{"compound": "H interstitial in an amorphous In-Sb mixed oxide (In:Sb = 5:1 by moles of metal)", "method": "HSE06", "remark": "a learned potential made the glass; not checked against measurements", "site-to-site spread (SD) of the lowest single-hop O–O proton transfer barrier, q = +1 [eV]": 0.20}
{"compound": "F dopant at the O site of amorphous In-Zn-O with cation ratio In:Zn = 1:3", "method": "HSE06 (relaxed in HSE06)", "remark": "a learned potential made the glass; not checked against measurements; a lower hop is often missed; one hop doesn't show how mobile it is", "spread (standard deviation) across sites of the lowest one-hop diffusion barrier of F, charge +1 [eV]": 0.49}
{"compound": "Cl dopant at the O site of amorphous In-Zn-O with cation ratio In:Zn = 5:1", "method": "DD-PBE0", "remark": "a learned potential made the glass; not checked against measurements; a lower hop is often missed; one hop doesn't show how mobile it is", "spread (standard deviation) across sites of the lowest one-hop diffusion barrier of Cl, charge +1 [eV]": 0.72}
{"compound": "H interstitial in an amorphous In-Si mixed oxide (In:Si = 5:1 by moles of metal)", "method": "HSE06", "remark": "a learned potential made the glass; not checked against measurements; in r2SCAN it would probably ionise first at some sites", "lowest single-hop barrier, standard deviation over sites (q = -1, H moves among the metals) [eV]": 0.23}
{"compound": "H interstitial in an amorphous In-Ti mixed oxide (In:Ti = 5:1 by moles of metal)", "method": "HSE06", "remark": "a learned potential made the glass; not checked against measurements; in r2SCAN it would probably ionise first at some sites", "lowest single-hop barrier, standard deviation over sites (q = -1, H moves among the metals) [eV]": 0.32}
{"compound": "Cl interstitial in an amorphous In-Ga mixed oxide (In:Ga = 1:2 by moles of metal)", "method": "HSE06", "remark": "a learned potential made the glass; not checked against measurements; a lower hop is often missed; one hop doesn't show how mobile it is", "spread (standard deviation) across sites of the lowest one-hop diffusion barrier of Cl, charge -1 [eV]": 0.54}
{"compound": "Cl dopant at the O site of amorphous Ga-Zn-O with cation ratio Ga:Zn = 5:1", "method": "HSE06 (relaxed in HSE06)", "remark": "a learned potential made the glass; not checked against measurements; a lower hop is often missed; one hop doesn't show how mobile it is", "spread (standard deviation) across sites of the lowest one-hop diffusion barrier of Cl, charge +1 [eV]": 1.00}
{"compound": "interstitial F in amorphous In-Zn oxide (In:Zn = 1:5)", "method": "HSE06", "remark": "a learned potential made the glass; not checked against measurements; a lower hop is often missed; one hop doesn't show how mobile it is", "spread (standard deviation) across sites of the lowest one-hop diffusion barrier of F, charge -1 [eV]": 0.43}
{"compound": "an O vacancy in amorphous In-Sn oxide (In:Sn = 1:1)", "method": "HSE06", "remark": "a learned potential made the glass; not checked against measurements", "SD over sites of the lowest one-hop vacancy diffusion barrier, charge state +2 [eV]": 0.26}
{"compound": "interstitial Cl in amorphous In-Ga-Zn oxide (In:Ga:Zn = 2:3:1)", "method": "HSE06 (relaxed in HSE06)", "remark": "a learned potential made the glass; not checked against measurements; a lower hop is often missed; one hop doesn't show how mobile it is", "spread (standard deviation) across sites of the lowest one-hop diffusion barrier of Cl, charge -1 [eV]": 0.54}
{"compound": "an O vacancy holding two H in amorphous In-Ga oxide (In:Ga = 1:1)", "method": "DD-PBE0", "remark": "a learned potential made the glass; not checked against measurements", "lowest single-hop barrier, standard deviation over sites (q = 0, H moves among the metals) [eV]": 0.52, "standard deviation over sites of the lowest single-jump migration barrier (two metal–H to one metal–H plus OH, charge 0) [eV]": 0.09}
{"compound": "Cl interstitial in an amorphous In-Ga mixed oxide (In:Ga = 2:1 by moles of metal)", "method": "HSE06 (relaxed in HSE06)", "remark": "a learned potential made the glass; not checked against measurements; a lower hop is often missed; one hop doesn't show how mobile it is; the sites that gave a value needn't be typical", "spread (standard deviation) across sites of the lowest one-hop diffusion barrier of Cl, charge -1 [eV]": 0.36}
{"compound": "Cl on O's site in amorphous In-Ga-Zn oxide (In:Ga:Zn = 10:1:1)", "method": "r2SCAN", "remark": "a learned potential made the glass; not checked against measurements; a lower hop is often missed; one hop doesn't show how mobile it is", "spread (standard deviation) across sites of the lowest one-hop diffusion barrier of Cl, charge +1 [eV]": 0.87}
{"compound": "interstitial H in a non-crystalline In-Sn-Zn mixed oxide (In:Sn:Zn = 3:1:2 by moles of metal)", "method": "HSE06 (relaxed in HSE06)", "remark": "a learned potential made the glass; not checked against measurements; in r2SCAN it would probably ionise first at some sites; a larger cell would probably lower r2SCAN's barrier at some sites", "lowest single-hop barrier, standard deviation over sites (q = -1, H moves among the metals) [eV]": 0.52}
{"compound": "F dopant at the O site of amorphous In-Zn-O with cation ratio In:Zn = 1:2", "method": "HSE06", "remark": "a learned potential made the glass; not checked against measurements; a lower hop is often missed; one hop doesn't show how mobile it is", "spread (standard deviation) across sites of the lowest one-hop diffusion barrier of F, charge +1 [eV]": 0.70}
{"compound": "interstitial F in a non-crystalline In-Ga-Zn mixed oxide (In:Ga:Zn = 2:2:1 by moles of metal)", "method": "r2SCAN", "remark": "a learned potential made the glass; not checked against measurements; a lower hop is often missed; one hop doesn't show how mobile it is", "spread (standard deviation) across sites of the lowest one-hop diffusion barrier of F, charge -1 [eV]": 0.46}
{"compound": "substitutional F at the O site in amorphous Ga2O3", "method": "HSE06 (relaxed in HSE06)", "remark": "a learned potential made the glass; not checked against measurements; a lower hop is often missed; one hop doesn't show how mobile it is", "spread (standard deviation) across sites of the lowest one-hop diffusion barrier of F, charge +1 [eV]": 0.65}
{"compound": "F dopant at the O site of amorphous Ga-Zn-O with cation ratio Ga:Zn = 1:5", "method": "DD-PBE0", "remark": "a learned potential made the glass; not checked against measurements; a lower hop is often missed; one hop doesn't show how mobile it is", "spread (standard deviation) across sites of the lowest one-hop diffusion barrier of F, charge +1 [eV]": 0.42}
{"compound": "interstitial H in a non-crystalline In-Ga-Mg mixed oxide (In:Ga:Mg = 1:1:1 by moles of metal)", "method": "r2SCAN", "remark": "a learned potential made the glass; not checked against measurements; in r2SCAN it would probably ionise first at some sites", "lowest single-hop barrier, standard deviation over sites (q = -1, H moves among the metals) [eV]": 0.30}
{"compound": "O vacancy holding two H in amorphous In-Ga-Zn oxide (In:Ga:Zn = 3:1:2)", "method": "HSE06 (relaxed in HSE06)", "remark": "a learned potential made the glass; not checked against measurements", "lowest single-hop barrier, standard deviation over sites (q = 0, H moves among the metals) [eV]": 0.23}
{"compound": "interstitial O in a non-crystalline In-Ga-Zn mixed oxide (In:Ga:Zn = 1:4:1 by moles of metal)", "method": "HSE06", "remark": "a learned potential made the glass; not checked against measurements; it may sooner change its charge at some sites; a lower hop is often missed", "standard deviation over sites of the lowest single-hop barrier (charge -2, the spare oxide ion moves on) [eV]": 0.33}
{"compound": "interstitial H in amorphous In-W oxide (In:W = 5:1)", "method": "DD-PBE0", "remark": "a learned potential made the glass; not checked against measurements", "site-to-site spread (SD) of the lowest single-hop O–O proton transfer barrier, q = +1 [eV]": 0.36}
{"compound": "V_O+H complex in a-SnZnO with Sn:Zn = 2:1", "method": "HSE06", "remark": "a learned potential made the glass; not checked against measurements", "lowest single-hop barrier, standard deviation over sites (q = +1, H moves among the metals) [eV]": 0.40}
{"compound": "an O vacancy holding one H in amorphous In-Nb oxide (In:Nb = 5:1)", "method": "HISS", "remark": "a learned potential made the glass; not checked against measurements", "site-to-site spread (SD) of the lowest single-jump barrier, metal-site H to OH, q = +1 [eV]": 0.82, "lowest single-hop barrier, standard deviation over sites (q = +1, H moves among the metals) [eV]": 0.64}